Simulation summary

AlAs, Na incorporated on the Al sublattice (NaAl) / DFT (r2SCAN) (remark: this charge state isn't settled) / shortest Na–As bond length, q = 0: 2.75 Å / magnitude of the Na displacement from its lattice site for defect charge 0: 0.83 Å
CuAu-ordered GaAlAs2 in P-4m2, interstitial Na, an ordered alloy / DD-RSH-CAM (remark: this charge state isn't settled) / shortest Na–As bond length, q = -1: 2.64 Å